- IGZO (#10), Zn vacancy (V_{Zn}), cation-ordered structure, total magnetic moment 1 μB for q = -1 and 0 μB for q = -2: HISS (remark: one charge is never the lowest (negative U); such values missed their lab check) relaxation energy in charge state -1, from the equilibrium geometry of charge state -2 1.18 eV, HR factor, q = -1, starting at the q = -2 geometry 34, effective harmonic phonon energy of the q = -1 potential energy curve in the -1/-2 configuration coordinate diagram 30 meV, relaxation energy in charge state -2, from the equilibrium geometry of charge state -1 1.32 eV, HR factor, q = -2, starting at the q = -1 geometry 34, effective harmonic phonon energy of the q = -2 potential energy curve in the -1/-2 configuration coordinate diagram 35 meV
- monoclinic hafnium dioxide, As at the O position (As_{O}), at the O site with 3 Hf neighbors (average distance 2.08 Å), spin moment 1 μB in the 0 charge state and 0 μB in the -1 charge state: HISS (remark: one charge is never the lowest (negative U); such values missed their lab check) relaxation energy in charge state 0, from the equilibrium geometry of charge state -1 0.98 eV, HR factor, q = 0, starting at the q = -1 geometry 26, effective harmonic phonon energy of the q = 0 potential energy curve in the 0/-1 configuration coordinate diagram 31 meV, relaxation energy in charge state -1, from the equilibrium geometry of charge state 0 1.01 eV, HR factor, q = -1, starting at the q = 0 geometry 25, effective harmonic phonon energy of the q = -1 potential energy curve in the 0/-1 configuration coordinate diagram 33 meV
- 4H-silicon carbide (#186), Mg at the Si position (Mg_{Si}), quasi-cubic Si site, spin moment 3 μB in charge state +1 and 2 μB in charge state 0: DFT-HSE06 (remark: such values missed their lab check) relaxation energy in charge state +1, from the equilibrium geometry of charge state 0 0.30 eV, HR factor, q = +1, starting at the q = 0 geometry 4.4, effective harmonic phonon energy of the q = +1 potential energy curve in the +1/0 configuration coordinate diagram 57 meV, relaxation energy in charge state 0, from the equilibrium geometry of charge state +1 0.33 eV, HR factor, q = 0, starting at the q = +1 geometry 4.5, effective harmonic phonon energy of the q = 0 potential energy curve in the +1/0 configuration coordinate diagram 63 meV
- wurtzite gallium(III) nitride, P at the N position (P_{N}), spin magnetic moments of 1 and 0 μB in charge states +1 and 0, respectively: HISS (remark: such values missed their lab check) relaxation energy in charge state +1, from the equilibrium geometry of charge state 0 0.44 eV, HR factor, q = +1, starting at the q = 0 geometry 9.7, effective harmonic phonon energy of the q = +1 potential energy curve in the +1/0 configuration coordinate diagram 36 meV, relaxation energy in charge state 0, from the equilibrium geometry of charge state +1 0.57 eV, HR factor, q = 0, starting at the q = +1 geometry 11, effective harmonic phonon energy of the q = 0 potential energy curve in the +1/0 configuration coordinate diagram 44 meV
- diamond cubic Si (Fd-3m), interstitial Au, net spin 0 μB at charge +1 and 1 μB at charge 0: DD-r²SCAN (remark: one charge is never the lowest (negative U); such values missed their lab check) relaxation energy in charge state +1, from the equilibrium geometry of charge state 0 0.19 eV
- α-quartz silicon dioxide (#154), P at the O position (P_{O}), total spin moment of 1 μB in the +4 charge state and 0 μB in the +3 charge state, with a metastable structure in the +4 charge state: DFT-r2SCAN (remark: it has rearranged away from the named sites; one charge is never the lowest (negative U); an unsure charge correction; one charge would lose its carrier to a band; such values missed their lab check) relaxation energy in charge state +3, from the equilibrium geometry of charge state +4 2.84 eV
- sapphire (aluminium oxide), Al vacancy (V_{Al}), total spin moment of 2 μB in the +1 charge state and 3 μB in the 0 charge state, with a metastable structure in the +1 charge state: HISS (remark: may be a broken-symmetry spin state; the spin is unsure; such values missed their lab check) relaxation energy in charge state +1, from the equilibrium geometry of charge state 0 1.55 eV, HR factor, q = +1, starting at the q = 0 geometry 23, effective harmonic phonon energy of the q = +1 potential energy curve in the +1/0 configuration coordinate diagram 61 meV, relaxation energy in charge state 0, from the equilibrium geometry of charge state +1 1.54 eV, HR factor, q = 0, starting at the q = +1 geometry 21, effective harmonic phonon energy of the q = 0 potential energy curve in the +1/0 configuration coordinate diagram 65 meV
- monoclinic zirconium oxide, Te at the O position (Te_{O}), O site with 4 Zr ligands, mean bond length 2.21 Å, net spin moment 1 μB when the charge is +5 and 0 μB when it is +4, metastable geometry at charge +4: DD-r²SCAN (remark: it has rearranged away from the named sites; one charge is never the lowest (negative U); an unsure charge correction; such values missed their lab check) relaxation energy in charge state +5, from the equilibrium geometry of charge state +4 0.91 eV, HR factor, q = +5, starting at the q = +4 geometry 28, effective harmonic phonon energy of the q = +5 potential energy curve in the +5/+4 configuration coordinate diagram 26 meV, relaxation energy in charge state +4, from the equilibrium geometry of charge state +5 0.94 eV, HR factor, q = +4, starting at the q = +5 geometry 29, effective harmonic phonon energy of the q = +4 potential energy curve in the +5/+4 configuration coordinate diagram 26 meV
- β-silicon nitride (#176), Ir at the Si position (Ir_{Si}), spin magnetic moments of 2 and 1 μB in charge states -1 and -2, respectively: DD-r²SCAN (remark: the spin is unsure; such values missed their lab check) relaxation energy in charge state -1, from the equilibrium geometry of charge state -2 0.86 eV, HR factor, q = -1, starting at the q = -2 geometry 41, effective harmonic phonon energy of the q = -1 potential energy curve in the -1/-2 configuration coordinate diagram 17 meV, relaxation energy in charge state -2, from the equilibrium geometry of charge state -1 0.79 eV, HR factor, q = -2, starting at the q = -1 geometry 27, effective harmonic phonon energy of the q = -2 potential energy curve in the -1/-2 configuration coordinate diagram 23 meV
- sinoite (disilicon dinitride oxide), Si vacancy (V_{Si}), total spin moment of 0 μB in the -2 charge state and 1 μB in the -3 charge state, with a metastable structure in the -2 charge state: HISS (remark: a lower electronic state was found; such values missed their lab check) relaxation energy in charge state -2, from the equilibrium geometry of charge state -3 2.47 eV, relaxation energy in charge state -3, from the equilibrium geometry of charge state -2 4.29 eV